Simulation summary

- Li<sub>2</sub>HfN<sub>2</sub> (space group P-3m1, No. 164), bands: hse06, direction: fastest, kelvin: 300, field: 100, length: 50, alpha: 0.91: ensemble Monte Carlo (on r2SCAN's valleys corrected by HSE06, with an input set by hand) (remark: with an input chosen by hand) peak electron drift velocity 1.25 10⁷ cm/s, field strength at which the electron drift velocity rises to 90% of its maximum 770 kV/cm, electron velocity roll-off from the peak field E<sub>p</sub> to 2E_p 11 %, drift velocity of electrons in an electric field of 100 kV/cm 0.45 10⁷ cm/s, average carrier energy for electrons under a 100 kV/cm applied field 0.046 eV, transient electron drift velocity averaged over the initial 50 nm at 100 kV/cm 0.44 10⁷ cm/s
- Sc<sub>5</sub>AsS<sub>4</sub> (space group Immm, No. 71): phonons alone in r2SCAN, at 300 K electronic mean free path ℓ at room temperature from r²SCAN, with any spin–orbit coupling correction included 3.7 nm, ρ<sub>ph</sub>(300 K) 33.06 μΩ-cm
- Ca<sub>2</sub>RhAl<sub>3</sub> (space group P6<sub>3</sub>/mmc, No. 194): DFT-r2SCAN ΔE<sub>f</sub> -0.61 eV/atom
- Sr<sub>2</sub>Ga<sub>2</sub>S<sub>5</sub> (space group Pbca, No. 61), wavelength: 213, thickness: 2000, diameter: 80, bias: 5, gap: HSE06, bands: semilocal: HSE06, with r2SCAN's spin-orbit correction calculated energy gap of the photodiode's absorbing layer 3.76 eV
- Ti<sub>2</sub>Si<sub>2</sub>O<sub>7</sub> (space group C2/m, No. 12): DFT-HSE06 fraction of the positive contribution to thermal expansion canceled by modes with negative Grüneisen parameters at room temperature (HSE06) 13 %, directionally averaged coefficient of linear thermal expansion at room temperature from HSE06 within the full quasiharmonic approximation 3.3 ppm/°C, HSE06 thermoelastic relaxation strength Δ at room temperature 1.79 parts per thousand
- HoPt<sub>4</sub> (space group Imma, No. 74): DFT-r2SCAN minimum over directions of the r2SCAN phonon-limited resistivity ρ at room temperature 14.22 μΩ-cm
- Ac5Pt2O12 (space group C2/m): DFT-r2SCAN modulus of rigidity 49 GPa, Young modulus 130 GPa
- Hf<sub>2</sub>O(AsO<sub>4</sub>)<sub>2</sub> (space group C2/m, No. 12): DFT-r2SCAN K<sub>0</sub> 82 GPa
- AgAsO2 (space group C2): DFT-HSE06 calculated minimum direct energy gap 3.85 eV
- BeAl<sub>2</sub>SiN<sub>4</sub> (space group Pc, No. 7), temperature: 300: Boltzmann equation in PET-MAD, on a structure that the potential relaxed and DFT didn't off-diagonal share of the lattice thermal conductivity at room temperature in an MLIP-based BTE calculation 0.19 %, τ<sub>4ph</sub>⁻¹/τ<sub>tot</sub>⁻¹ for heat-carrying phonons at room temperature (machine-learned potential, Boltzmann equation) 1.4 %, phonon mean free path at 50% cumulative lattice thermal conductivity at room temperature (BTE, machine-learning potential) 219.8 nm, phonon thermal conductivity along a at room temperature from the BTE with MLIP force constants 115.43 W/m-K, bb component of the lattice thermal conductivity tensor at room temperature (BTE with MLIP force constants) 99.67 W/m-K, c-axis phonon thermal conductivity κ<sub>ph</sub> at room temperature (Boltzmann transport equation, MLFF) 106.04 W/m-K
- Mg3Rh4Cd (space group R-3m), (01-18) surface: DFT-r2SCAN vacuum work function 4.39 eV
- RbAu<sub>3</sub>Sn<sub>4</sub> (space group P4/mmm, No. 123): the bands' velocities (r2SCAN, with PBEsol's spin-orbit correction) r2SCAN plasma energy including any spin-orbit correction 4.84 eV